ZrHfCTe(11-20) surface (P-3m1), 7.0 Å thick film by DFT-PBEsol => vacuum work function 3.95 eV
r-Al2Ti, Zn_{Ti} defect, 1 of 8 replaced by PET-OMat-S (machine-learned potential) => energy of substitution 1.61 eV